{"compound": "CoCuGa3(11-20)", "space_group": "P3m1, #156", "method": "RPBE", "dissociative adsorption barrier of gas-phase H2 (RPBE) [eV]": 0.21, "RPBE activation energy for H2* dissociation [eV]": 0.08, "RPBE E_ads(H2, molecular) [eV]": -0.21, "RPBE energy of H2 fragments coadsorbed on neighboring sites [eV]": -0.28}